DFT results

Rh3Be2 [I4/mmm] was studied in r²SCAN, where its logarithmic mean energy of the phonons that couple in r2SCAN equals 20.9 meV, its London penetration depth without defects equals 36 nm, its coherence length without defects in r2SCAN equals 239 nm, its spread of the superconducting gap over the Fermi surface in r2SCAN equals 76 % and its product of λ and the phonons' mean square energy in r2SCAN equals 320 meV². Within r2SCAN+rVV10, NaGaTe2 [Pna21] is found to have a change of the mean refractive index with pressure of 82.71 10⁻³ per GPa, a largest stress-optic coefficient of 69.4 per TPa, a largest acousto-optic figure of merit for longitudinal sound of 154.92 10⁻¹⁵ s³/kg and a largest Brillouin figure n⁷p²/ρv of 1926.7 10⁻⁹ m² s/kg. orthorhombic Ag₂HgSI₂ [Cmc2₁] was studied in r2SCAN+rVV10, averaged at 300 K, where its mean hole mass equals 1.68 mₑ. trigonal BeAuScS₃ [P3m1] (temperature: 300) was studied in GGA-PBEsol, where its lattice thermal conductivity in its best direction at 300 K by the Boltzmann equation in PBEsol equals 8.63 W/(m K), its mean lattice thermal conductivity with one isotope of each element at 300 K by the Boltzmann equation in PBEsol equals 6.59 W/(m K), its mean width of the phonons, as a share of their frequency, at 300 K by the Boltzmann equation in PBEsol equals 3.0 %, its share of the lattice thermal conductivity that is tunnelling between modes at 300 K by the Boltzmann equation in PBEsol equals 3 %, its share of the heat-carrying phonons' scattering that is by four-phonon collisions at 300 K by the Boltzmann equation in PBEsol equals 11 % and its free path beyond which half of the heat is carried at 300 K by the Boltzmann equation in PBEsol equals 17.0 nm.